Simulation summary

We ran DFT-LDA on a neutral Rb vacancy (6-fold site) in Rb4CaBr6 (space group R-3c) (44-atom cell, from the pure elements) (remark: doubtful: it includes the strain energy of another functional's geometry) and found that its formation energy is 5.06 eV.
We ran r²SCAN+rVV10 on a substitutional lead impurity at the tin site in HfCuSn (space group I4/mmm, #139) (sublattice concentration 1/10) and found that its density of states within about 0.4 eV of the Fermi level is 0.346 states/eV per atom.
When Sc substituting for Pt (site 3 of 3) in Pt3Al (space group P4/mbm) (1 in 24) is calculated with r2SCAN meta-GGA, the lattice constant a is 5.468 Å, the lattice constant c is 7.975 Å and the change in volume per atom is 1.048 %.
When a neutral manganese monovacancy in CaIrO3-type MnGeO₃ (30 atoms per supercell) is calculated with DFT (PBEsol) (remark: not the ground state; doubtful: two programs disagree under PBEsol), the net spin moment of the cell is 23 μB.
When a (101̄0)-oriented surface of Y₃AuAl₃Si₂ (space group P6̄2m, #189) (12.0 Å thick film) is calculated with r2SCAN meta-GGA, the surface energy is 1.12 J/m².
We ran HSE06 hybrid DFT on a substitutional copper impurity at the zinc site (4-fold site) in KZn₄P₃ (space group R3̄m, #166) (sublattice concentration 1/16) (remark: doubtful: it includes the strain energy of another functional's geometry) and found that its substitution energy is 0.70 eV.
When a neutral native germanium interstitial in Co₇Ge₂Si₂ (space group P6̄m2, #187) (33-atom simulation cell, with respect to the elemental phases) is calculated with PET-OMat-S (machine-learned potential), the formation energy is -0.67 eV.
When In substituting for V in corundum-type V2O3 (space group R-3c) (1 in 16) is calculated with HSE06 hybrid DFT (remark: doubtful: it includes the strain energy of another functional's geometry), the substitution energy is 3.44 eV.
We ran DFT-LDA on a neutral La vacancy (next to 5 As and 1 Bi) in La5As4Bi (space group I4/mmm) (30-atom cell, from the pure elements) (remark: doubtful: it includes the strain energy of another functional's geometry) and found that its formation energy is 6.01 eV.
When a neutral Mg-on-Al antisite in Mg2CrAl3S8 (space group R-3m) (28-atom cell) is calculated with r2SCAN meta-GGA, the net spin moment of the cell is 5.001 μB and the largest spin moment on one atom is 2.898 μB.
We ran HSE12s on a neutral tin-on-lead antisite (next to 6 Se) in Pb₂Sn₈Se₅Te₅ (space group P1, #1) (40 atoms per supercell) and found that its calculated widest gap near the Fermi level is 0.298 eV and its calculated gap between filled and empty levels is 0.298 eV.
We ran rVV10 on CaGe₂P₂ (space group R3̄m, #166) and found that its elastic constant C33 is 59.53 GPa, its elastic constant C44 is 40.65 GPa and its Poisson's ratio (Hill average) is 0.204.